DFT results

crystal  system  theory  interatomic distance r(B-F) for the bond to the departing group [Å]  imaginary frequency magnitude [cm-1]  boron–oxygen separation along the forming bond [Å]  angle between the forming bond and the leaving-group bond [degrees]
second transition state in the aqueous cleavage of the B-F bond of [B(OH)3-F]⁻ by water  3 further explicit waters, in pure water, dissociative path; at this point: B-O forms  B3LYP-D4/C-PCM  3.746  221  1.924  38